Na6Cr2O9 in Fm-3m; DFT (r2SCAN); calculated density: 2.67 g/cc; energy above the convex hull of competing phases: -12 meV atom⁻¹; atomisation energy per atom: 4.25 eV atom⁻¹
NaTl3OBr2 in #44; rev-vdW-DF2; calculated density: 6.29 g/cc; energy above the convex hull of competing phases: 110 meV atom⁻¹
HeV10Si5 in I422, no spin; DFT (r2SCAN); volume per atom: 12.8 Å^3/atom
Cs2CuHS2 in P21/m; DFT (r2SCAN); volume per atom: 32.8 Å^3/atom
α-Al2O3 in R-3c; r2SCAN+rVV10; STH binding energy: 0.78 eV; position of the hole polaron level relative to the valence band edge: 2.28 eV
La2Pt8B8H in #2, spin-unpolarized; DFT (r2SCAN); volume per atom: 13.3 Å^3/atom
Cu3Mg2TaO6 in #12; DFT (r2SCAN); calculated density: 6.07 g/cc; energy above the convex hull of competing phases: 23 meV atom⁻¹; atomisation energy per atom: 5.45 eV atom⁻¹
Ge grown at 600 °C and doped with Ga to 10^20.12 cm⁻³; VASP (PBEsol with hybrid band edges); base-10 logarithm of the hole concentration per cm³: 20.12; compensating charge density (log10 of the value in cm⁻³): 12.46; dopant chemical potential relative to saturation: -0.154 eV